Calculated properties

SnTe2 (I4/mcm); r2SCAN+rVV10; mean surface energy of the equilibrium shape 0.29 J/m²; share of the equilibrium shape on its main form of face 48 %; flatness of the equilibrium shape 1.06; elongation of the equilibrium shape 1; sphericity of the equilibrium shape 0.96; formation energy of a 5 nm particle -0.035 eV per atom
cubic Al3Li5Se6Br2 (I-43m); r2SCAN+rVV10 (remark: with most of the surface rearranged); mean surface energy of the equilibrium shape 0.60 J/m²; share of the equilibrium shape on its main form of face 45 %; flatness of the equilibrium shape 1; elongation of the equilibrium shape 1; sphericity of the equilibrium shape 0.94; formation energy of a 5 nm particle -1.252 eV per atom
monoclinic KS9 (C2); r2SCAN+rVV10; mean surface energy of the equilibrium shape 0.15 J/m²; formation energy of a 5 nm particle -0.172 eV per atom
monoclinic VO2 (C2/m); r²SCAN; mean surface energy of the equilibrium shape 0.59 J/m²; share of the equilibrium shape on its main form of face 32 %; flatness of the equilibrium shape 2.03; elongation of the equilibrium shape 1.09; sphericity of the equilibrium shape 0.81; formation energy of a 5 nm particle -2.532 eV per atom
tetragonal Sn2GeO4 (P4_2/mbc); r²SCAN; mean surface energy of the equilibrium shape 0.30 J/m²; share of the equilibrium shape on its main form of face 43 %; flatness of the equilibrium shape 1; elongation of the equilibrium shape 2.59; sphericity of the equilibrium shape 0.83; formation energy of a 5 nm particle -1.501 eV per atom
trigonal LiSb4Te4 (P-3m1); r2SCAN+D4; mean surface energy of the equilibrium shape 0.30 J/m²; share of the equilibrium shape on its main form of face 37 %; flatness of the equilibrium shape 1.67; elongation of the equilibrium shape 1; sphericity of the equilibrium shape 0.87; formation energy of a 5 nm particle -0.171 eV per atom
W25Mo3GeAs (P4mm); r²SCAN; mean surface energy of the equilibrium shape 1.49 J/m²; share of the equilibrium shape on its main form of face 70 %; flatness of the equilibrium shape 4.45; elongation of the equilibrium shape 1; sphericity of the equilibrium shape 0.63; formation energy of a 5 nm particle 0.272 eV per atom
cubic Pd7RuSi4 (P-43m); r²SCAN; mean surface energy of the equilibrium shape 1.45 J/m²; flatness of the equilibrium shape 1; elongation of the equilibrium shape 1; sphericity of the equilibrium shape 0.93; formation energy of a 5 nm particle -0.467 eV per atom
orthorhombic TiLa2O5 (Pnma); r²SCAN; mean surface energy of the equilibrium shape 0.81 J/m²; share of the equilibrium shape on its main form of face 59 %; flatness of the equilibrium shape 1.25; elongation of the equilibrium shape 1.3; sphericity of the equilibrium shape 0.87; formation energy of a 5 nm particle -3.571 eV per atom
trigonal BiAl7Zr2Ba2 (P-3m1); r²SCAN; mean surface energy of the equilibrium shape 0.74 J/m²; share of the equilibrium shape on its main form of face 38 %; flatness of the equilibrium shape 1.85; elongation of the equilibrium shape 1; sphericity of the equilibrium shape 0.88; formation energy of a 5 nm particle -0.342 eV per atom
tetragonal HfGeSe (P4/nmm); r2SCAN+rVV10; mean surface energy of the equilibrium shape 0.89 J/m²; share of the equilibrium shape on its main form of face 52 %; flatness of the equilibrium shape 2.49; elongation of the equilibrium shape 1; sphericity of the equilibrium shape 0.80; formation energy of a 5 nm particle -0.931 eV per atom
rhombohedral LaCa2N2 (R-3m); r2SCAN+rVV10; mean surface energy of the equilibrium shape 0.68 J/m²; flatness of the equilibrium shape 1.46; elongation of the equilibrium shape 1; formation energy of a 5 nm particle -1.042 eV per atom
trigonal Ru4TiBa6TlO18 (P-3m1), face: (0 0 1); r2SCAN+rVV10; mean surface energy of the equilibrium shape 0.51 J/m²; share of the equilibrium shape on its main form of face 64 %; flatness of the equilibrium shape 3.6; elongation of the equilibrium shape 1; sphericity of the equilibrium shape 0.68; formation energy of a 5 nm particle -2.203 eV per atom
rhombohedral Be4Mg3P4H2 (R-3m); r²SCAN; mean surface energy of the equilibrium shape 0.54 J/m²; share of the equilibrium shape on its main form of face 79 %; flatness of the equilibrium shape 1.09; elongation of the equilibrium shape 1; sphericity of the equilibrium shape 0.85; formation energy of a 5 nm particle -0.407 eV per atom
tetragonal Mo14KSe4 (P4/mmm); r²SCAN; mean surface energy of the equilibrium shape 0.67 J/m²; share of the equilibrium shape on its main form of face 68 %; flatness of the equilibrium shape 4.25; elongation of the equilibrium shape 1; sphericity of the equilibrium shape 0.66; formation energy of a 5 nm particle -0.016 eV per atom
hexagonal Fe3CaB2 (P6/mmm); r²SCAN; mean surface energy of the equilibrium shape 2.05 J/m²; share of the equilibrium shape on its main form of face 23 %; flatness of the equilibrium shape 1.06; elongation of the equilibrium shape 1; sphericity of the equilibrium shape 0.98; formation energy of a 5 nm particle 0.054 eV per atom